1. a-In-Zn-O (cation ratio In:Zn = 5:1), O atom (bonded to 3 In; 3.56 Å from the defect) at an O vacancy (charge +2; the missing O was bonded to 4 In; nearest metals In at 2.3 Å, In at 2.7 Å, In at 2.7 Å, In at 2.8 Å and In at 3.4 Å): DFT-r2SCAN (remark: not checked against measurements; a learned potential made the glass; without the cell's charged background, about 0.2 eV higher per unit of positive charge; with the core hole its sign may differ) initial-state O 1s core-level shift (CLS) from the mean O binding energy in the defect-free film 0.05 eV, O 1s BE shift (initial state only, same atom, defective minus pristine) 0.27 eV
2. vacant O site in amorphous In–Ga oxide (In:Ga = 1:2), no. of sampled sites that can trap electrons: 32, Fermi level position: CBM: HISS (remark: a learned potential made the glass; not checked against measurements) fraction of sites with stable charge state 0 69 %, fraction of sites with stable charge state +2 31 %
3. cubic C (carbon) [Fd-3m, No. 227], Ti at a substitutional site (Ti_C), charge +1, spin 1/2, about C1 symmetry, nucleus: Ti with 12 C at 1.81 to 2.61 Å, part of the defect and with the most spin: DD-PBE0 on HSE06 geometries (remark: not checked against measurements) C_Q(⁴⁷Ti) 21.9 MHz
4. TiSi2O6 glass, one triplet O2 molecule, site of lowest insertion energy in one supercell, nearest atom of the unperturbed glass 3.09 Å from its center, tightest contact O–O 3.04 Å: rev-vdW-DF2 on r2SCAN+rVV10 geometries (remark: not checked against measurements; a learned potential made the glass; the search can miss sites where the gas takes an electron or reacts) gas insertion energy E_ins (w.r.t. the free gas, negative for binding) -0.27 eV
5. N2 adsorbed on Ru(0001) precovered with 2.9 CH2CHCH2 per nm², 1.02 nm² cell: RPBE//rev-vdW-DF2 (remark: the same calculation in rev-vdW-DF2 missed its lab check on clean surfaces) adsorbate binding energy (negative = attractive) -0.14 eV, adsorption energy difference from the bare surface (positive if weaker) 0.17 eV
6. cubic RuSi (ruthenium monosilicide) [Pm-3m, No. 221], randomly distributed C_Ru substitutional defects, c = 6.1/100 per lattice site, or 12% relative to Ru sites only: DFT-PBEsol (remark: the lattice partly rebuilt itself on relaxing) mass density 7.86 g/cc, (V − V_perfect)/V_perfect at equal number of lattice sites (uncertainty ≥ 0.5 pp) 0.9 %
7. hydroxylated α-cristobalite SiO2(101) (single silanols, 4.9 OH/nm²), reaction O-Ta(OEt)4* + H2O → O-Ta(OH)(OEt)3* + EtOH (co-reactant's ligand exchange; following O-H* + Ta(OEt)5 → O-Ta(OEt)4* + EtOH; the grafted Ta is bonded to one O and one OH of the surface), cell area 1.63 nm²: HSE06-D3(BJ)//r2SCAN+rVV10 with a ωB97M-V cluster correction (remark: not checked against measurements) pre-reaction adsorption energy (negative = energetically favorable) -0.80 eV, energy of the separated products relative to the separated reactants 0.65 eV, energy change on going from infinitely separated reactants to surface-bound products, before any desorb -0.54 eV, desorption energy E_des of the gaseous product 1.19 eV
8. dissociation of adsorbed C2H4 into adsorbed CH2CH and H on Ir(100): rev-vdW-DF2 r(C···H) of the scissile bond in the transition structure 1.47 angstrom, ν‡ (magnitude of the imaginary frequency, fixed slab) 687 cm-1, q_Bader(ads) at the TS -0.26 e, ZPE(TS) − ZPE(reactant state) -0.19 eV